Calculated properties

| crystal | symmetry | method | result |
|---|---|---|---|
| Hf4InAsN2 | P-6m2 | r2SCAN | avg. Bader charge (Hf) 1.63 e; avg. Bader charge (In) -0.96 e; avg. Bader charge (As) -1.51 e; avg. Bader charge (N) -2.02 e |
| Zr-Ni-Ga compound ZrNi6Ga6 | Immm | r2SCAN | d ln M/d ln V 3.84; modulus of hydrostatic compression 161 GPa |
| Y4BiSb2Se | P2/m | r2SCAN+rVV10 | Y–Sb nearest-neighbor distance 3.03 Å; Y–Se nearest-neighbor distance 3.03 Å; Y–Bi nearest-neighbor distance 3.08 Å |
| Sc2C | Fd-3m | r2SCAN | B/G 1.58; compressional wave velocity 7.17 km s⁻¹; transverse speed of sound 4.21 km s⁻¹; mean sound velocity v_m 4.66 km s⁻¹; Debye characteristic temperature 533 K; κ_L,min 1.3 W m-1 K-1 |